Calculated properties

In₃NAsSb in Cm / HSEsol (remark: doubtful: it includes the strain energy of another functional's geometry) / energy per atom referenced to the Cm-ordered phase with 33% unlike pairs -1.421 meV atom⁻¹
SiSbTe₃ in Cm / PET-OMat-S (machine-learned potential) (remark: doubtful: it includes the strain energy of another functional's geometry) / energy per atom referenced to the Cm-ordered phase with 33% unlike pairs -0.171 meV atom⁻¹
Mg₃HgZn₂S₆ in P1, Cm configuration, 40% heteroatomic pairs / PET-MAD-S 1.6 (machine-learned potential) / energy per atom referenced to the Cm-ordered phase with 33% unlike pairs 1.588 meV atom⁻¹